Computed values

compound & symmetry & case & theory & remark & result \\
\hline
MnFeRh4Al2 & P4/mmm, #123 & magnesium dopant on a manganese site (Mg_Mn), 1 out of 4 & r2SCAN & - & density of states N(E) averaged over approximately EF ± 0.4 eV 0.201 states/eV per atom; spin polarisation in the vicinity of the Fermi level 36.84 %; total spin moment ms of the cell 31.39 μ_B; maximum local spin moment 3.926 μ_B \\
Sr3Ni3Ga4 & R3m & neutral Ga vacancy (6-fold site), 30-atom cell & r2SCAN & doubtful: the average over energy may be far from the value at the Fermi level itself, and can even change the other way & density of states N(E) averaged over approximately EF ± 0.4 eV 0.505 states/eV per atom \\
Zn2Pt19Ag15 & P1, #1 & small pair separation & r2SCAN & - & density of states N(E) averaged over approximately EF ± 0.4 eV 0.651 states/eV per atom \\
TiCoSi & P-62m & - & r²SCAN+rVV10 & - & density of states N(E) averaged over approximately EF ± 0.4 eV 0.618 states/eV per atom \\
La4PtZn3 & P4/mmm, #123 & neutral platinum vacancy (V_Pt), periodic cell with 32 atoms & HSE03 & - & density of states N(E) averaged over approximately EF ± 0.4 eV 0.808 states/eV per atom \\
Sc3Zn9Al2 & C2/m & neutral Zn vacancy (5-fold site), 28-atom cell & TM & - & density of states N(E) averaged over approximately EF ± 0.4 eV 0.513 states/eV per atom \\
Sc4InSnC2 & P-6m2, #187 & tantalum dopant on a scandium site (Ta_Sc) (site 1 of 2), 1 out of 16 & mBEEF & - & density of states N(E) averaged over approximately EF ± 0.4 eV 0.381 states/eV per atom \\
Ba2Ir3O8 & C2/m & Cl substituting for O (site 2 of 3), 1 in 16 & r2SCAN & doubtful: the average over energy may be far from the value at the Fermi level itself, and can even change the other way & density of states N(E) averaged over approximately EF ± 0.4 eV 0.390 states/eV per atom \\
Ir3Pt & P4/mmm, #123 & iron dopant on a platinum site (Fe_Pt), 1 out of 8 & r²SCAN+rVV10 & - & density of states N(E) averaged over approximately EF ± 0.4 eV 0.955 states/eV per atom; spin polarisation in the vicinity of the Fermi level 0.40 %; total spin moment ms of the cell 3.995 μ_B; maximum local spin moment 3.394 μ_B \\
PdAu9Ag2 & P4/mmm, #123 & gallium dopant on a gold site (Ga_Au) (site 3 of 4), 1 out of 36 & PBEsol & - & density of states N(E) averaged over approximately EF ± 0.4 eV 0.292 states/eV per atom \\
NbV2 & Fd-3m, #227 & - & HSE12 & - & density of states N(E) averaged over approximately EF ± 0.4 eV 0.978 states/eV per atom \\
TiNbCN & P4mm & neutral Ti vacancy (next to 5 C and 1 N), 32-atom cell & rSCAN & - & density of states N(E) averaged over approximately EF ± 0.4 eV 0.338 states/eV per atom \\
FeIrO4 & I41md & Ga substituting for Fe, 1 in 4 & MGGAC & doubtful & density of states N(E) averaged over approximately EF ± 0.4 eV 0.347 states/eV per atom; spin polarisation in the vicinity of the Fermi level 1.88 %; total spin moment ms of the cell 3.726 μ_B; maximum local spin moment 4.016 μ_B \\
AuBiOS & Cmme, #67 & silicon dopant on a bismuth site (Si_Bi), 1 out of 8 & PBEsol & - & density of states N(E) averaged over approximately EF ± 0.4 eV 0.124 states/eV per atom \\
Sc2Pt2In & P4/mbm, #127 & neutral scandium vacancy (V_Sc), periodic cell with 30 atoms & r2SCAN & - & density of states N(E) averaged over approximately EF ± 0.4 eV 0.592 states/eV per atom \\
KCu4S3 & P4/mmm, #123 & neutral sulfur self-interstitial (S_i), periodic cell with 32 atoms & PBEsol & - & density of states N(E) averaged over approximately EF ± 0.4 eV 0.436 states/eV per atom \\
TaB & Cmcm & Ag substituting for Ta, 1 in 14 & WC & - & density of states N(E) averaged over approximately EF ± 0.4 eV 0.257 states/eV per atom \\
Ba3Fe2ZnO9 & P-3m1, #164 & potassium dopant on a barium site (K_Ba) (site 1 of 2), 1 out of 6 & r2SCAN & - & density of states N(E) averaged over approximately EF ± 0.4 eV 0.278 states/eV per atom; spin polarisation in the vicinity of the Fermi level -49.72 %; total spin moment ms of the cell 13.4 μ_B; maximum local spin moment 2.659 μ_B \\
VAgAl2 & P4/mmm & - & HSE06 & - & density of states N(E) averaged over approximately EF ± 0.4 eV 0.278 states/eV per atom \\
Pt3Al & Pm-3m, #221 & - & r²SCAN+rVV10 & - & density of states N(E) averaged over approximately EF ± 0.4 eV 0.571 states/eV per atom \\
Ni5GeSi & P4/mmm, #123 & indium dopant on a germanium site (In_Ge), 1 out of 4 & HISS & - & density of states N(E) averaged over approximately EF ± 0.4 eV 0.205 states/eV per atom \\
La5Ge2Sb & Fmmm, #69 & neutral antimony vacancy (V_Sb), periodic cell with 32 atoms & PBEsol & - & density of states N(E) averaged over approximately EF ± 0.4 eV 1.121 states/eV per atom \\
Ca2Sc3Se6 & C2/m, #12 & - & LDA & - & density of states N(E) averaged over approximately EF ± 0.4 eV 0.303 states/eV per atom \\
ordered Si0.5Sn0.5 & P1, #1 & antimony dopant on a tin site (Sb_Sn) (next to 2 Si and 2 Sn), 1 out of 16 & optB88-vdW & - & density of states N(E) averaged over approximately EF ± 0.4 eV 0.184 states/eV per atom \\
PdAl2 & Fm-3m, #225 & cadmium dopant on a palladium site (Cd_Pd), 1 out of 16 & PBEsol & doubtful & density of states N(E) averaged over approximately EF ± 0.4 eV 0.329 states/eV per atom \\
Rh6SnPb & Cmmm & - & PBEsol & doubtful: it relaxed to a cell whose proportions differ from the given one's by over 8% & density of states N(E) averaged over approximately EF ± 0.4 eV 1.105 states/eV per atom; Voigt–Reuss–Hill shear modulus 82.58 GPa; E_VRH 220.4 GPa; max. Γ phonon freq. (computed cell) 222.7 cm⁻¹; energy relative to the composition-weighted average of Rh3Sn and Rh3Pb in their I4/mmm forms 1.808 meV per atom; VRH Poisson's ratio 0.335 \\
Sr4Zn & Pm-3m & - & LDA & - & density of states N(E) averaged over approximately EF ± 0.4 eV 1.029 states/eV per atom \\
Rh2SnPb3 & Fmm2, #42 & - & HSE06 & - & density of states N(E) averaged over approximately EF ± 0.4 eV 0.416 states/eV per atom; energy relative to the composition-weighted average of RhSn2 and RhPb2 in their I4/mcm forms 15.93 meV per atom \\
LaPd9In2 & P4/mmm & Cd substituting for In, 1 in 4 & HSEsol & - & density of states N(E) averaged over approximately EF ± 0.4 eV 0.446 states/eV per atom \\
TaNb2W8 & C2/m & - & r²SCAN+SOC & - & density of states N(E) averaged over approximately EF ± 0.4 eV 0.407 states/eV per atom \\
Ni3Si & Pm-3m, #221 & iron dopant on a silicon site (Fe_Si), 1 out of 8 & PBEsol & - & density of states N(E) averaged over approximately EF ± 0.4 eV 0.710 states/eV per atom; spin polarisation in the vicinity of the Fermi level -12.68 %; total spin moment ms of the cell 6.209 μ_B; maximum local spin moment 3.015 μ_B \\
orthorhombic PtSi & Pnma & Pb substituting for Si, 25% Pb & PBEsol & - & density of states N(E) averaged over approximately EF ± 0.4 eV 0.303 states/eV per atom \\